According to r²SCAN, the V_Hf–Cl complex in HfN (hafnium(III) nitride) (Fm-3m) (Cl next to 6 N and 4 Hf) has a vibrational energy ħω of Cl in the fixed host (lowest of three modes) of 33 meV, a vibrational energy ħω of Cl in the fixed host (middle of three modes) of 33 meV and a vibrational energy ħω of Cl in the fixed host (highest of three modes) of 43 meV.